DFT results

formula, symmetry, theory, remark, formation enthalpy [eV/atom]
PdNi2In, I-4m2, AM05, doubtful: it includes the strain energy of another functional's geometry, -0.13